Formula, Symmetry, Case, Functional, Remark, Result
Sr2PtCoSi2, P-4m2, +1.6% biaxial strain in the (001) plane, MACE-MPA-0 (machine-learned potential), doubtful: it relaxed to a cell whose proportions differ from the given one's by over 8%, "energy relative to the unstrained cell 1.983 meV/atom; mean in-plane stress, positive in tension 0.887 GPa"
RuCoNi2Si8, "R-3m, #166", -3% [1-100] uniaxial strain, GFN1-xTB (tight binding), -, "energy relative to the unstrained cell 3.223 meV/atom; uniaxial stress, positive in tension -2.367 GPa"